Crystal  Case  Functional  Remark  C_Q(¹⁷O) [MHz]
low-density a-InGaZnO4 model with ρ = 4.75 g·cm⁻³  O atom (bonded to 1 In, 1 Ga and 1 Zn at 1.88 to 2.30 Å), sample 8, generated by quenching, no defect introduced  HSE06 on r2SCAN geometries  such values missed their lab check; a learned potential made the glass  5.13